Simulation summary

HgTl2SiSe4 (space group I-42m), -1.5% biaxial strain in the (100) plane by GGA-PBEsol → calculated minimum direct band gap 0.601 eV